At the DFT (r2SCAN) level, iron on a lattice site (Fe_C) in carbon in Fd-3m, no. 227 (spin state with total moment 1 μB for defect charge +1 and 0 μB for defect charge 0) (remark: one charge would lose its carrier to a band) shows a mass-weighted displacement ΔQ between the charge states (+1/0) of 0.20 amu^½ Å and a largest displacement of an atom between the charge states (+1/0) of 0.02 Å. At the hybrid DFT (HSE06) level, Y3Pd4 in R-3, no. 148 (after r2SCAN structural relaxation) shows a ballistic conductance per area (across the (0001) plane) of 0.309 ×10¹⁵ S/m², a ballistic conductance per area (across the (10-10) plane) of 0.289 ×10¹⁵ S/m², a ballistic conductance per area (across the (11-20) plane) of 0.291 ×10¹⁵ S/m² and a ballistic conductance per area (across the (10-11) plane) of 0.302 ×10¹⁵ S/m². According to r2SCAN+rVV10, H2 adsorbed on Cu2O(100) with 5.6 bridging OH per nm² (a model of copper's native oxide), carrying the product of Mo(CO)6 → Mo(CO)5* + CO (1.43 nm² cell) has a change in the cell's dipole moment on adsorption (positive if its positive end points outward) of 0.01 e Å, a zero-point correction to the adsorption energy of 0.04 eV and a harmonic entropy of adsorption (250 °C, 1 bar) of -59 J/(mol K). According to r2SCAN+rVV10, a freestanding (001)-oriented monoclinic HfO2 (P21/c) thin film with a thickness of 6 cation layers (1 added O (peroxo) per side per 26 Å² cell) (remark: not checked against measurements; the k-mesh can miss a band edge) has an ionisation energy (mean of both faces) of 7.28 eV, an electron affinity (mean of both faces) of 3.64 eV and a calculated band gap (counting any surface states) of 3.6 eV.